* SnCdCuAgSeS3 (P1), +1.5% biaxial strain in the (010) plane: r²SCAN ΔE vs. the undeformed cell 2.312 meV atom⁻¹, mean in-plane normal stress in the tension-positive convention 1.050 GPa
* ZrS2 (R-3m), -1% biaxial strain in the (0001) plane: rev-vdW-DF2 ΔE vs. the undeformed cell 2.271 meV atom⁻¹, mean in-plane normal stress in the tension-positive convention -1.608 GPa
* vanadium (Im-3m), +0.75% uniaxial strain along [111]: MEAM (force field) ΔE vs. the undeformed cell 0.304 meV atom⁻¹, uniaxial stress σ (positive in tension) 0.935 GPa
* Ga3P2As (I-4m2), -3% biaxial strain in the (001) plane: SCAN ΔE vs. the undeformed cell 17.43 meV atom⁻¹, mean in-plane normal stress in the tension-positive convention -4.708 GPa
* PdTl2F6 (Fm-3m), -0.75% uniaxial strain along [110]: LDA ΔE vs. the undeformed cell 0.073 meV atom⁻¹, uniaxial stress σ (positive in tension) -0.193 GPa
* alpha-germanium monotelluride, +3% uniaxial strain along [11-20]: PET-OMAD-S (machine-learned potential) ΔE vs. the undeformed cell 3.987 meV atom⁻¹, uniaxial stress σ (positive in tension) 1.594 GPa
* aluminum oxide (R3m), +3% biaxial strain in the (0001) plane: WC ΔE vs. the undeformed cell 25.68 meV atom⁻¹, mean in-plane normal stress in the tension-positive convention 14.10 GPa
* chalcopyrite CdSnAs2 (I-42d), +1.6% biaxial strain in the (110) plane, other dimensions held: GGA-PBEsol ΔE vs. the undeformed cell 5.511 meV atom⁻¹, mean in-plane normal stress in the tension-positive convention 1.904 GPa
* Ni2PdHfGe2 (P4mm), +3% biaxial strain in the (001) plane: PET-OMat-S (machine-learned potential) ΔE vs. the undeformed cell 11.26 meV atom⁻¹, mean in-plane normal stress in the tension-positive convention 3.972 GPa
* InPtZrLi (F-43m), -1% biaxial strain in the (001) plane: MACE-MPA-0 (machine-learned potential) ΔE vs. the undeformed cell 1.818 meV atom⁻¹, mean in-plane normal stress in the tension-positive convention -1.661 GPa
* 3R-molybdenum diselenide, +0.5% uniaxial strain along [1-100]: LDA ΔE vs. the undeformed cell 0.266 meV atom⁻¹, uniaxial stress σ (positive in tension) 0.848 GPa
* CdBeSe2 (P-4m2), +1% biaxial strain in the (001) plane: PET-MAD-S 1.6+D3(BJ) (machine-learned potential) ΔE vs. the undeformed cell 1.054 meV atom⁻¹, mean in-plane normal stress in the tension-positive convention 0.758 GPa
* RbTcF6 (Fm-3m), +3% biaxial strain in the (110) plane, other dimensions held: WC ΔE vs. the undeformed cell 4.330 meV atom⁻¹, mean in-plane normal stress in the tension-positive convention 0.771 GPa
* Bi4YLa3 (Cmmm), +4.5% shear strain between [100] and [001]: PET-OMat-S (machine-learned potential) ΔE vs. the undeformed cell 10.93 meV atom⁻¹, shearing stress 2.195 GPa
* monoclinic AlNbO4 (C2/m), +1% biaxial strain in the (001) plane: SOGGA ΔE vs. the undeformed cell 2.502 meV atom⁻¹, mean in-plane normal stress in the tension-positive convention 3.744 GPa
* MgCd5S6 (Cm), -3.6% biaxial strain in the (010) plane, other dimensions held: BEEF-vdW ΔE vs. the undeformed cell 28.07 meV atom⁻¹, mean in-plane normal stress in the tension-positive convention -4.802 GPa